{"formula": "Sc2RhGe2", "sg": "P4/mbm", "xc": "r2SCAN", "PDOS(EF) of scandium 3d orbitals per eV per atom of Sc": 0.80, "PDOS(EF) of rhodium 4d orbitals per eV per atom of Rh": 0.38, "PDOS(EF) of germanium 4s orbitals per eV per atom of Ge": 0.019, "PDOS(EF) of germanium 4p orbitals per eV per atom of Ge": 0.13}
{"formula": "Sc6Ni2Ag", "sg": "Immm", "xc": "r2SCAN", "shortest Ni–Ni bond length [Å]": 2.46, "minimum scandium–nickel bond distance d_min [Å]": 2.51, "minimum scandium–silver bond distance d_min [Å]": 2.81}
{"formula": "V3Mo", "sg": "Fm-3m", "xc": "r2SCAN", "minimum vanadium–molybdenum bond distance d_min [Å]": 2.62, "shortest V–V bond length [Å]": 2.62}
{"formula": "C12H24Br2N6S3Zn", "sg": "R3", "xc": "r²SCAN+rVV10", "electron effective mass in the ab plane [mₑ]": 8.2, "me*[001] [mₑ]": 4.3}
{"formula": "SnHgTl2Br4", "sg": "C2/m", "xc": "r²SCAN+rVV10", "formation energy per atom [eV per atom]": -0.8}
{"formula": "CuPd6Y", "sg": "P4/mmm", "xc": "r2SCAN", "mean imaginary dielectric constant ε₂ due to interband transitions at wavelengths of 800 to 2500 nm": 39}
{"formula": "CoNbTi4", "sg": "C2/m", "xc": "r2SCAN", "mean Bader charge on titanium atoms [e]": 0.69, "mean Bader charge on niobium atoms [e]": -0.92, "mean Bader charge on cobalt atoms [e]": -1.85}
{"formula": "MnCa3N3", "sg": "Cmcm", "xc": "r²SCAN shifted to the HSE06 gap", "refractive index extrapolated to infinite wavelength": 2.58, "high-frequency dielectric constant": 6.66, "optical constant n at 589 nm": 3.04, "birefringence Δn at long wavelengths": 0.153, "double refraction for 589 nm light": 0.523, "direct absorption edge (α = 1 μm⁻¹) [eV]": 1.97}
{"formula": "Ca3Zn2Ga4", "sg": "C2/m", "xc": "r2SCAN", "PDOS(EF) of calcium 3d orbitals per eV per atom of Ca": 0.32, "PDOS(EF) of zinc 3d orbitals per eV per atom of Zn": 0.010, "PDOS(EF) of gallium 4s orbitals per eV per atom of Ga": 0.016, "PDOS(EF) of gallium 4p orbitals per eV per atom of Ga": 0.40}
{"formula": "TcRb3O3", "sg": "Cmcm", "xc": "r2SCAN", "Néel temperature [K]": 6.3, "mean-field transition temperature TMF [K]": 8.4, "Curie-Weiss temperature θCW [K]": -8.6, "spin-wave bandwidth [meV]": 2.5, "maximum spin wave speed c_max [km s⁻¹]": 1.2}
{"formula": "PtIrRuV", "sg": "Pmmm", "xc": "r2SCAN", "second-order elastic constant C44 [GPa]": 235, "second-order elastic constant C55 [GPa]": 247, "second-order elastic constant C66 [GPa]": 265}
{"formula": "Nb4CuS8", "sg": "P63/mmc", "xc": "r2SCAN", "N(EF) [per eV per atom]": 0.54}
{"formula": "Nb3Sc11O24", "sg": "P1", "xc": "r2SCAN", "energy spacing of the two uppermost valence bands [eV]": 0.02}
{"formula": "MnCrAsO6", "sg": "P42nm", "xc": "HSE06", "highest Mn on-site moment magnitude within atom-centered spheres [μB]": 2.55, "highest Cr on-site moment magnitude within atom-centered spheres [μB]": 2.38}
{"formula": "MnZrSi2", "sg": "Immm", "xc": "r2SCAN", "remark": "metallic, and in good metals electrons carry most of the heat", "B/G ratio": 1.20, "compressional wave velocity [km s⁻¹]": 7.06, "shear sound velocity [km s⁻¹]": 4.43, "average elastic wave velocity vm [km s⁻¹]": 4.88, "Debye temperature [K]": 591, "theoretical minimum κL [W/m·K]": 1.5}
{"formula": "Ni2AgS4", "sg": "Fd-3m", "xc": "r2SCAN", "magnetic polarization J [T]": 0.098, "DOS spin polarization at EF [%]": 95}